Computed values

the reaction Rh(MeCp)(chd)(g) + 33/2 O3(g) → Rh(s) + C6H6(g) + 6 CO2(g) + 33/2 O2(g) + 9/2 H2O(g), chd: 1,3-cyclohexadiene; optB88-vdW//rev-vdW-DF2 (remark: this method missed its lab check, putting depositions too far uphill); electronic reaction energy -57.44 eV; reaction free energy with each gas at 1 bar (200 °C) -64.46 eV; reaction free energy with each gas at 1 bar (300 °C) -65.98 eV; reaction free energy with each gas at 1 bar (400 °C) -67.46 eV
4H-SiC(0001̄) with each top C singly capped by H, 6.1 H per nm² of which are replaced by F, reaction H(surface) + HF(g) → F(surface) + H2(g), surface unit cell of 0.98 nm²; r²SCAN+rVV10 (remark: this method missed its lab check on metals; a rebuilt layer, which a real surface needn't reach; on the hexagonally stacked one of this polytype's two terraces); mean reaction energy (from zero up to this coverage) 0.54 eV; mean reaction energy (from 3.1 per nm² up to this coverage) -0.34 eV
α-Al2O3 (space group R-3c), N on O's site next to Zr on Al's site, charge +1, spin 1/2, about C1 symmetry, nucleus: Al with 5 O at 1.81 to 2.03 Å and 1 N at 1.93 Å, 1.93 Å from the atom with the most spin; PBEsol on HSE06 geometries (remark: the sign means little, as η is near 1); quadrupole coupling eQVzz/h of ²⁷Al 4.24 MHz
wurtzite aluminum nitride (space group P6₃mc), Ti-for-Al substitution, spin-polarized, total moment 0 μB at charge state +1 and 1 μB at charge state 0; DD-r²SCAN (remark: from an extrapolated curve; such barriers missed their lab check, and real ones can be far lower); classical capture barrier from the configuration-coordinate curves (electron capture at charge +1) 1.02 eV